Relaxed structures from a DFT study of interstitial O near the interface of Al2O3 on Ge(001)

They can include metastable forms and reference structures, such as a clean host or a free molecule. Learned potentials proposed many of the starting structures, and made any amorphous part.

A periodic cell (Al52Ge96H4O91, charge -2), relaxed in r2SCAN:
243
Lattice="11.3521 0 0 0 11.3521 0 0.9681 0.4424 29.8057" pbc="T T T"
O 8.519 8.732 0.057
Ge 5.024 10.577 0.417
Ge 2.047 1.957 0.506
Ge 4.393 4.234 0.476
Ge 7.465 1.427 0.679
Ge 10.578 4.897 0.73
Ge 1.066 6.552 0.813
Ge 7.451 7.437 0.835
Ge 9.87 9.703 0.875
Ge 3.354 0.329 1.88
Ge 5.965 2.936 1.915
Ge 0.291 3.051 1.899
Ge 3.063 5.74 1.946
Ge 5.843 8.811 1.973
Ge 8.842 5.859 2.12
Ge 0.229 8.475 2.091
Ge 8.764 0.062 2.169
Ge 1.752 10.13 3.234
Ge 4.463 7.26 3.307
Ge 10.28 1.558 3.355
Ge 7.33 4.409 3.384
Ge 4.626 1.603 3.501
Ge 1.758 4.301 3.458
Ge 7.328 10.016 3.541
Ge 10.183 7.232 3.646
Ge 0.326 0.138 4.776
Ge 8.833 2.984 4.778
Ge 5.932 5.89 4.779
Ge 3.074 8.654 4.761
Ge 5.969 0.15 4.935
Ge 3.159 2.946 4.924
Ge 0.322 5.745 4.872
Ge 8.76 8.661 4.974
Ge 4.534 4.494 6.234
Ge 4.535 9.992 6.215
Ge 1.659 1.553 6.265
Ge 7.487 1.553 6.253
Ge 10.207 4.393 6.271
Ge 7.363 7.199 6.321
Ge 1.669 7.255 6.258
Ge 10.259 10.083 6.27
O 4.584 1.553 6.491
Ge 3.409 0.384 7.491
Ge 5.722 2.738 7.48
Ge 8.872 0.16 7.7
Ge 11.593 2.959 7.684
Ge 8.773 5.758 7.722
Ge 3.127 5.868 7.673
Ge 5.929 8.63 7.689
Ge 0.309 8.685 7.72
Ge 7.29 4.259 8.979
Ge 1.831 10.186 8.952
Ge 1.709 4.39 9.086
Ge 4.529 7.244 9.137
Ge 10.203 7.225 9.092
Ge 7.372 10.089 9.088
Ge 10.237 1.565 9.169
Ge 4.562 1.559 9.318
Ge 6.013 5.788 10.427
Ge 8.763 2.994 10.508
Ge 11.643 5.815 10.529
Ge 8.778 8.649 10.52
Ge 3.062 8.687 10.46
Ge 0.361 11.464 10.466
Ge 3.057 2.965 10.607
Ge 6.03 11.489 10.635
Ge 4.567 4.432 11.844
Ge 10.236 4.339 11.936
Ge 7.333 7.203 11.936
Ge 4.494 10.046 11.898
Ge 10.236 10.125 11.865
Ge 1.643 1.512 12.035
Ge 7.467 1.575 12.043
Ge 1.702 7.286 11.952
Ge 5.933 3.048 13.313
Ge 3.169 5.804 13.264
Ge 8.819 5.779 13.31
Ge 5.865 8.648 13.315
Ge 11.617 8.767 13.338
Ge 3.137 11.437 13.399
Ge 8.967 11.507 13.426
Ge 11.526 2.87 13.475
Ge 1.798 4.317 14.636
Ge 7.35 10.09 14.601
Ge 4.652 1.498 14.729
Ge 10.185 7.306 14.673
Ge 7.459 4.319 14.78
Ge 4.473 7.205 14.78
Ge 1.639 10.15 14.915
Ge 10.133 1.602 15.164
Ge 11.759 5.886 15.824
Ge 6.455 0.504 15.978
Ge 6.261 6.047 15.993
Ge 8.556 8.576 16.022
Ge 3.108 2.798 16.099
Ge 2.78 8.371 16.162
Ge 7.976 2.456 16.355
Ge 0.577 0.425 16.572
O 7.456 7.243 16.691
O 1.484 7.068 16.836
H 11.038 5.202 17.002
O 1.777 1.903 17.102
O 6.379 3.138 17.391
O 9.106 9.487 17.387
H 5.948 11.505 17.364
O 3.56 9.136 17.499
O 3.581 3.549 17.655
O 5.777 5.844 17.732
O 8.713 2.321 18.068
O 11.718 10.99 18.101
O 6.478 9.158 18.208
Al 5.253 4.216 18.393
Al 6.605 7.345 18.53
Al 1.851 3.134 18.566
Al 0.986 6.751 18.581
Al 4.785 9.177 18.692
O 1.683 5.083 18.819
Al 7.053 2.414 18.971
O 11.419 3.049 18.988
Al 8.346 9.367 18.985
O 1.265 8.305 19.225
O 5.771 1.294 19.251
O 10.746 6.198 19.334
O 8.137 7.572 19.396
Al 11.7 9.768 19.389
Al 9.87 2.212 19.532
O 5.061 7.675 19.577
O 6.626 3.954 19.744
O 4.371 4.762 19.834
O 10.062 9.159 19.843
O 4.463 10.393 19.936
Al 11.206 4.57 20.031
O 7.709 10.653 20.05
O 2.495 3.001 20.228
Al 6.027 11.294 20.222
O 8.11 1.878 20.349
Al 2.712 4.916 20.332
Al 9.783 7.429 20.323
O 10.267 0.691 20.56
O 9.771 3.732 20.684
O 1.363 10.69 20.704
Al 5.628 4.417 21.137
O 2.963 6.562 21.09
Al 3.1 10.47 21.092
O 1.061 4.958 21.289
Al 4.53 7.489 21.264
Al 8.55 11.662 21.352
Al 8.403 3.115 21.601
Al 11.623 0.436 21.656
O 5.654 6.117 21.703
O 11.169 7.375 21.721
O 8.778 6.961 21.813
Al 2.731 2.384 21.874
Al 1.398 6.61 21.922
O 3.453 0.647 22.021
O 3.513 8.982 22.005
O 6.272 11.516 22
O 4.578 3.286 22.069
O 6.253 8.506 22.108
O 0.972 1.89 22.328
O 7.267 4.21 22.344
Al 7.076 6.97 22.279
O 8.813 1.668 22.578
O 8.508 10.33 22.678
Al 4.912 0.593 23.066
Al 10.038 7.094 23.052
Al 6.767 9.861 23.112
O 11.274 10.888 23.16
O 2.583 3.245 23.499
O 1.718 6.702 23.586
Al 4.304 3.449 23.818
Al 3.851 9.059 23.762
O 7.402 6.433 23.949
O 5.111 10.366 23.863
Al 9.764 10.242 23.979
Al 0.904 2.685 24.057
Al 7.114 4.579 24.101
O 10.383 5.773 24.221
O 10.002 8.445 24.174
O 4.833 1.817 24.32
Al 8.864 1.827 24.293
O 10.296 2.886 24.429
O 4.439 7.582 24.369
O 5.308 4.766 24.525
O 7.372 2.757 24.573
O 2.585 10.014 24.634
Al 1.047 10.913 24.571
Al 12.13 5.916 24.72
O 7.143 9.109 24.833
O 9.024 11.558 24.998
O 1.322 1.232 25.064
O 0.877 4.232 25.178
Al 9.935 4.393 25.389
Al 4.899 6.335 25.437
Al 7.648 7.457 25.373
O 11.208 10.061 25.58
O 8.158 4.708 25.672
Al 10.715 8.248 25.941
Al 5.178 1.456 26.064
O 12.012 6.971 26.134
O 6.583 11.717 26.182
Al 7.306 3.234 26.333
Al 6.428 9.959 26.277
O 9.049 7.626 26.41
Al 3.242 10.139 26.365
O 3.724 0.57 26.46
O 6.342 6.869 26.458
O 2.763 3.094 26.661
O 3.76 5.871 26.707
Al 8.396 11.664 26.744
Al 2.131 1.436 26.796
O 5.663 2.966 26.817
O 8.52 2.136 26.897
O 2.753 8.495 26.942
O 4.877 9.581 26.926
Al 0.908 3.833 26.958
O 10.449 4.053 27.041
O 1.691 10.959 27.218
Al 2.133 6.829 27.269
O 7.924 9.943 27.322
Al 11.266 10.559 27.449
O 11.93 2.164 27.489
Al 3.456 4.349 27.622
O 9.985 11.732 27.581
O 10.719 8.891 27.651
Al 10.137 2.27 27.773
O 1.766 5.087 27.859
Al 8.989 8.649 27.968
Al 6.401 6.804 28.272
Al 3.874 8.594 28.423
O 6.225 5.167 28.846
O 8.003 7.431 28.89
H 5.556 10.525 28.869
O 2.605 1.353 28.952
O 2.531 7.33 28.962
O 5.246 7.775 29.037
Al 2.135 11.029 28.997
H 10.956 5.107 29.157
O 3.951 3.765 29.345
O 11.774 10.77 29.296
O 9.592 2.607 29.419
O 3.309 9.915 29.424
O 7.313 0.759 29.629

A periodic cell (Al52Ge96H4O91), relaxed in r2SCAN:
243
Lattice="11.3521 0 0 0 11.3521 0 0.9681 0.4424 29.8057" pbc="T T T"
O 8.514 8.749 0.075
Ge 4.989 10.661 0.353
Ge 2.027 1.976 0.518
Ge 4.368 4.248 0.482
Ge 7.463 1.457 0.67
Ge 10.529 4.91 0.68
Ge 1.028 6.552 0.791
Ge 7.429 7.464 0.824
Ge 9.859 9.72 0.874
Ge 3.341 0.358 1.893
Ge 5.954 2.96 1.913
Ge 0.218 3.051 1.854
Ge 3.028 5.76 1.936
Ge 5.797 8.887 1.877
Ge 8.805 5.861 2.099
Ge 0.213 8.483 2.074
Ge 8.739 0.079 2.177
Ge 4.4 7.39 3.197
Ge 1.718 10.162 3.206
Ge 10.228 1.593 3.379
Ge 1.668 4.315 3.406
Ge 7.276 4.445 3.383
Ge 4.624 1.629 3.512
Ge 7.287 10.021 3.519
Ge 10.148 7.242 3.613
Ge 5.854 6.032 4.619
Ge 3.044 8.722 4.742
Ge 0.322 0.164 4.763
Ge 3.064 2.96 4.841
Ge 8.744 2.994 4.807
Ge 5.963 0.144 4.924
Ge 0.271 5.753 4.862
Ge 8.726 8.652 4.964
Ge 4.332 4.693 5.97
Ge 1.67 7.255 6.221
Ge 4.5 10.053 6.241
Ge 10.273 10.065 6.233
Ge 7.518 1.438 6.304
Ge 1.707 1.527 6.286
Ge 10.192 4.359 6.263
Ge 7.294 7.19 6.284
O 5.768 3.915 6.654
Ge 0.262 2.95 7.679
Ge 8.763 5.761 7.676
Ge 3.079 5.872 7.677
Ge 0.269 8.626 7.668
Ge 5.925 8.655 7.678
Ge 3.122 11.449 7.689
Ge 8.915 11.419 7.719
Ge 6.249 2.753 7.899
Ge 4.539 1.502 9.139
Ge 10.261 1.537 9.149
Ge 1.694 4.385 9.089
Ge 4.55 7.222 9.098
Ge 10.186 7.197 9.101
Ge 1.704 10.029 9.084
Ge 7.388 10.047 9.103
Ge 7.508 4.343 9.226
Ge 3.089 2.932 10.52
Ge 5.997 5.796 10.478
Ge 11.644 5.801 10.543
Ge 3.113 8.622 10.501
Ge 8.783 8.622 10.541
Ge 0.342 11.465 10.515
Ge 8.89 2.937 10.627
Ge 6.012 11.482 10.566
Ge 4.565 4.377 11.833
Ge 4.522 10.047 11.892
Ge 10.23 10.095 11.891
Ge 1.701 1.502 12.019
Ge 7.447 1.54 12.038
Ge 10.31 4.334 12.013
Ge 7.355 7.188 11.968
Ge 1.7 7.259 11.971
Ge 5.939 3.024 13.32
Ge 3.178 5.767 13.258
Ge 8.839 5.76 13.341
Ge 5.879 8.643 13.322
Ge 11.627 8.75 13.358
Ge 3.156 11.412 13.403
Ge 8.959 11.49 13.434
Ge 11.595 2.845 13.499
Ge 7.362 10.07 14.617
Ge 4.662 1.472 14.74
Ge 1.833 4.303 14.666
Ge 10.201 7.29 14.698
Ge 7.454 4.311 14.786
Ge 4.474 7.192 14.766
Ge 1.644 10.143 14.923
Ge 10.133 1.613 15.165
Ge 11.775 5.865 15.842
Ge 6.463 0.478 15.994
Ge 6.262 6.045 15.998
Ge 8.566 8.56 16.041
Ge 3.127 2.777 16.12
Ge 2.777 8.351 16.161
Ge 7.932 2.467 16.384
Ge 0.574 0.43 16.576
O 7.469 7.225 16.684
O 1.495 7.052 16.837
H 11.049 5.172 17.008
O 1.775 1.902 17.096
O 6.379 3.131 17.383
O 9.106 9.492 17.389
H 5.957 11.513 17.39
O 3.584 9.122 17.471
O 3.592 3.534 17.663
O 5.774 5.84 17.727
O 8.706 2.317 18.066
O 11.717 10.987 18.092
O 6.477 9.146 18.199
Al 5.249 4.216 18.407
Al 1.843 3.137 18.579
Al 0.996 6.75 18.6
Al 6.599 7.34 18.551
Al 4.784 9.17 18.693
O 1.69 5.079 18.816
Al 7.049 2.404 18.987
O 11.412 3.049 18.987
Al 8.348 9.363 18.995
O 5.775 1.271 19.227
O 1.275 8.317 19.206
O 10.752 6.199 19.336
O 8.139 7.567 19.396
Al 11.699 9.77 19.393
Al 9.867 2.211 19.542
O 5.058 7.671 19.58
O 6.608 3.946 19.737
O 4.366 4.769 19.837
O 10.062 9.156 19.842
O 4.454 10.388 19.93
Al 11.199 4.57 20.04
O 7.703 10.647 20.053
O 2.492 3 20.232
Al 6.02 11.286 20.226
Al 2.709 4.916 20.343
Al 9.785 7.426 20.332
O 8.105 1.879 20.355
O 10.26 0.687 20.558
O 9.766 3.73 20.687
O 1.355 10.692 20.703
Al 5.624 4.418 21.144
O 2.956 6.566 21.091
Al 3.094 10.47 21.093
O 1.058 4.958 21.291
Al 4.525 7.49 21.272
Al 8.542 11.657 21.357
Al 8.405 3.112 21.614
Al 11.614 0.435 21.659
O 5.652 6.119 21.705
O 11.166 7.374 21.725
O 8.774 6.967 21.82
Al 2.721 2.382 21.88
Al 1.396 6.609 21.932
O 3.446 0.646 22.023
O 3.509 8.984 22.007
O 6.262 11.518 22
O 4.568 3.289 22.07
O 6.242 8.508 22.114
O 0.961 1.891 22.329
O 7.26 4.205 22.347
Al 7.071 6.974 22.286
O 8.813 1.663 22.583
O 8.497 10.332 22.685
Al 4.904 0.598 23.071
Al 10.034 7.099 23.06
Al 6.757 9.863 23.119
O 11.262 10.886 23.162
O 2.572 3.246 23.502
O 1.717 6.701 23.596
Al 4.293 3.455 23.818
Al 3.845 9.063 23.763
O 5.105 10.372 23.874
O 7.391 6.435 23.957
Al 9.751 10.246 23.985
Al 0.892 2.689 24.055
Al 7.108 4.58 24.106
O 10.378 5.779 24.233
O 9.998 8.45 24.183
O 4.824 1.824 24.323
Al 8.859 1.828 24.296
O 10.287 2.89 24.438
O 4.434 7.593 24.383
O 5.301 4.768 24.529
O 7.368 2.756 24.586
O 2.578 10.014 24.64
Al 1.038 10.91 24.564
Al 12.125 5.918 24.727
O 7.136 9.115 24.844
O 9.017 11.563 25.011
O 1.31 1.23 25.062
O 0.871 4.234 25.186
Al 9.928 4.398 25.397
Al 4.897 6.337 25.436
Al 7.641 7.461 25.378
O 11.207 10.066 25.591
O 8.15 4.712 25.682
Al 10.716 8.253 25.946
Al 5.167 1.468 26.066
O 12.012 6.974 26.144
O 6.571 11.73 26.194
Al 7.296 3.24 26.342
Al 6.417 9.97 26.279
O 9.043 7.633 26.416
Al 3.238 10.141 26.365
O 3.716 0.573 26.463
O 6.334 6.879 26.471
O 2.759 3.09 26.662
O 3.763 5.875 26.715
Al 2.118 1.434 26.769
O 5.645 2.982 26.829
Al 8.385 11.678 26.753
O 8.503 2.148 26.935
Al 0.909 3.834 26.963
O 2.754 8.502 26.959
O 4.873 9.596 26.961
O 10.448 4.053 27.053
O 1.687 10.964 27.234
Al 2.139 6.83 27.266
O 7.909 9.957 27.338
Al 11.257 10.57 27.444
O 11.933 2.164 27.502
Al 3.462 4.344 27.611
O 9.977 11.742 27.595
O 10.711 8.902 27.663
Al 10.137 2.277 27.777
O 1.771 5.084 27.871
Al 8.979 8.659 27.952
Al 6.387 6.822 28.277
Al 3.877 8.612 28.433
H 5.475 10.658 28.804
O 6.219 5.187 28.874
O 7.995 7.448 28.897
O 2.615 1.352 28.991
O 2.537 7.329 28.966
Al 2.13 11.033 29.003
H 10.9 5.118 29.111
O 5.248 7.795 29.073
O 11.764 10.795 29.313
O 9.622 2.623 29.445
O 3.938 3.775 29.366
O 3.294 9.914 29.462
O 7.296 0.828 29.602

A periodic cell (Al52Ge96H4O91), relaxed in r2SCAN:
243
Lattice="11.3521 0 0 0 11.3521 0 0.9681 0.4424 29.8057" pbc="T T T"
O 8.506 8.761 0.068
Ge 5 10.583 0.406
Ge 2.043 1.971 0.509
Ge 4.373 4.254 0.471
Ge 7.434 1.448 0.65
Ge 10.577 4.904 0.717
Ge 1.048 6.576 0.791
Ge 7.446 7.462 0.824
Ge 9.854 9.736 0.858
Ge 3.339 0.332 1.875
Ge 5.951 2.963 1.901
Ge 0.283 3.061 1.9
Ge 3.059 5.79 1.919
Ge 5.825 8.822 1.977
Ge 8.721 0.091 2.145
Ge 8.835 5.875 2.095
Ge 0.212 8.503 2.059
Ge 1.739 10.143 3.197
Ge 10.227 1.581 3.331
Ge 4.45 7.277 3.324
Ge 1.754 4.356 3.428
Ge 7.312 4.436 3.356
Ge 4.629 1.605 3.48
Ge 7.333 10.023 3.538
Ge 10.173 7.261 3.612
Ge 0.299 0.153 4.702
Ge 8.77 3.005 4.763
Ge 5.918 5.877 4.784
Ge 3.055 8.697 4.752
Ge 5.983 0.158 4.903
Ge 3.177 3.004 4.853
Ge 0.299 5.777 4.855
Ge 8.771 8.674 4.983
Ge 1.455 1.811 6.073
Ge 10.092 4.492 6.226
Ge 1.694 7.247 6.239
Ge 4.512 10.065 6.212
Ge 7.423 1.579 6.273
Ge 4.561 4.435 6.268
Ge 7.301 7.257 6.31
Ge 10.268 10.127 6.261
O 2.066 1.035 7.538
Ge 11.478 3.121 7.633
Ge 8.847 0.168 7.693
Ge 5.989 2.987 7.682
Ge 3.132 5.841 7.669
Ge 8.739 5.863 7.695
Ge 0.299 8.653 7.681
Ge 5.91 8.693 7.699
Ge 3.349 11.242 7.981
Ge 10.279 1.562 9.099
Ge 1.708 4.379 9.062
Ge 7.428 4.364 9.111
Ge 4.554 7.219 9.114
Ge 10.228 7.223 9.118
Ge 7.414 10.071 9.105
Ge 4.696 1.518 9.201
Ge 1.753 9.904 9.208
Ge 3.107 2.901 10.486
Ge 8.839 2.936 10.537
Ge 6.007 5.801 10.475
Ge 11.674 5.793 10.539
Ge 8.81 8.64 10.541
Ge 0.371 11.474 10.476
Ge 3.133 8.527 10.608
Ge 6.106 11.494 10.629
Ge 4.561 4.369 11.814
Ge 10.271 4.333 11.949
Ge 4.541 10.055 11.894
Ge 10.26 10.119 11.878
Ge 1.71 1.503 12.001
Ge 1.703 7.199 12.044
Ge 7.366 7.201 11.959
Ge 7.503 1.558 12.073
Ge 5.949 3.031 13.311
Ge 3.193 5.721 13.295
Ge 8.844 5.766 13.323
Ge 5.895 8.65 13.324
Ge 11.635 8.754 13.358
Ge 3.161 11.416 13.398
Ge 11.571 2.844 13.455
Ge 9.005 11.496 13.45
Ge 7.386 10.075 14.612
Ge 4.672 1.475 14.731
Ge 1.814 4.271 14.667
Ge 10.205 7.292 14.689
Ge 7.461 4.319 14.776
Ge 4.487 7.187 14.764
Ge 1.654 10.141 14.921
Ge 10.153 1.618 15.168
Ge 11.777 5.861 15.834
Ge 6.476 0.48 15.983
Ge 6.274 6.048 15.995
Ge 8.576 8.56 16.04
Ge 3.126 2.76 16.117
Ge 2.785 8.345 16.154
Ge 7.941 2.472 16.372
Ge 0.586 0.425 16.575
O 7.477 7.229 16.684
O 1.502 7.046 16.828
H 11.042 5.184 17.004
O 1.791 1.879 17.11
O 6.382 3.133 17.373
O 9.114 9.488 17.39
H 5.974 11.515 17.38
O 3.586 9.121 17.465
O 3.591 3.537 17.652
O 5.781 5.841 17.723
O 8.709 2.319 18.057
O 11.711 10.982 18.089
O 6.48 9.147 18.195
Al 5.25 4.216 18.397
Al 6.601 7.341 18.546
Al 1.846 3.133 18.575
Al 0.996 6.747 18.59
Al 4.786 9.171 18.687
O 1.688 5.076 18.812
Al 7.05 2.404 18.976
O 11.414 3.047 18.978
Al 8.35 9.362 18.992
O 5.776 1.271 19.216
O 1.274 8.314 19.197
O 10.752 6.198 19.33
O 8.139 7.567 19.394
Al 11.698 9.766 19.388
Al 9.869 2.211 19.532
O 5.058 7.671 19.574
O 6.609 3.944 19.73
O 4.366 4.769 19.827
O 10.063 9.155 19.843
O 4.454 10.39 19.923
Al 11.202 4.569 20.031
O 7.703 10.648 20.047
O 2.494 2.999 20.227
Al 6.02 11.287 20.218
O 8.106 1.879 20.345
Al 2.71 4.915 20.336
Al 9.786 7.424 20.328
O 10.26 0.687 20.55
O 9.767 3.73 20.677
O 1.355 10.69 20.696
Al 5.623 4.418 21.135
O 2.956 6.565 21.086
Al 3.094 10.471 21.085
O 1.059 4.956 21.285
Al 4.525 7.49 21.264
Al 8.544 11.658 21.348
Al 11.614 0.434 21.65
Al 8.404 3.114 21.602
O 5.652 6.118 21.698
O 11.167 7.371 21.721
O 8.773 6.965 21.815
Al 2.719 2.381 21.873
Al 1.396 6.606 21.927
O 3.444 0.646 22.017
O 3.508 8.984 21.998
O 6.259 11.518 21.993
O 4.567 3.291 22.062
O 6.24 8.508 22.106
O 0.959 1.89 22.321
O 7.26 4.206 22.337
Al 7.07 6.974 22.278
O 8.811 1.665 22.573
O 8.495 10.332 22.676
Al 4.902 0.598 23.064
Al 10.033 7.098 23.053
Al 6.755 9.865 23.108
O 11.259 10.884 23.152
O 2.569 3.247 23.494
O 1.718 6.699 23.591
Al 4.291 3.457 23.81
Al 3.843 9.063 23.754
O 7.388 6.436 23.95
O 5.103 10.373 23.869
Al 0.888 2.69 24.046
Al 9.749 10.245 23.974
Al 7.106 4.581 24.096
O 10.375 5.779 24.227
O 9.993 8.449 24.178
O 4.82 1.825 24.316
Al 8.854 1.83 24.285
O 10.283 2.89 24.43
O 4.434 7.595 24.376
O 5.299 4.769 24.521
O 7.362 2.757 24.575
O 2.576 10.015 24.63
Al 1.035 10.909 24.553
Al 12.122 5.917 24.721
O 7.133 9.116 24.835
O 1.306 1.229 25.05
O 9.013 11.564 24.999
O 0.867 4.233 25.18
Al 9.924 4.398 25.391
Al 4.896 6.339 25.429
Al 7.639 7.463 25.37
O 11.203 10.066 25.581
O 8.147 4.712 25.673
Al 10.711 8.252 25.939
Al 5.162 1.469 26.058
O 12.007 6.974 26.138
O 6.566 11.73 26.183
Al 7.29 3.241 26.331
Al 6.411 9.971 26.268
O 9.039 7.633 26.413
Al 3.235 10.142 26.354
O 3.711 0.573 26.455
O 6.332 6.882 26.465
O 2.755 3.089 26.652
O 3.762 5.875 26.707
Al 8.379 11.676 26.737
Al 2.112 1.435 26.753
O 5.64 2.983 26.821
O 8.496 2.146 26.92
O 2.751 8.502 26.946
Al 0.904 3.834 26.956
O 10.443 4.054 27.047
O 4.87 9.596 26.956
O 1.683 10.965 27.22
Al 2.136 6.829 27.257
O 7.903 9.957 27.326
Al 11.252 10.572 27.431
O 11.926 2.162 27.488
Al 3.461 4.343 27.6
O 9.969 11.741 27.581
O 10.705 8.905 27.656
Al 10.129 2.276 27.763
O 1.771 5.083 27.862
Al 8.973 8.664 27.945
Al 6.385 6.824 28.272
Al 3.872 8.613 28.42
O 6.23 5.187 28.866
O 7.988 7.459 28.899
H 5.535 10.511 28.866
O 2.603 1.359 28.983
O 2.529 7.335 28.956
Al 2.125 11.038 28.987
O 5.233 7.783 29.066
H 10.957 5.071 29.152
O 11.76 10.803 29.296
O 9.593 2.614 29.425
O 3.944 3.776 29.357
O 3.287 9.917 29.448
O 7.27 0.781 29.624
